[SCAN+rVV10] BiMg2O6Sc [R3], Y substituting for Sc (Y(Sc)), substituted fraction x = 1/7 (remark: doubtful: it includes the strain energy of another functional's geometry): substitution energy E_sub = 0.1 eV
[DFT-HSE06] BaCaInZn [F-43m], neutral Zn vacancy defect (Vac(Zn)), relative to the pure elements, supercell of 32 atoms (remark: doubtful: it includes the strain energy of another functional's geometry): formation enthalpy = 0.5 eV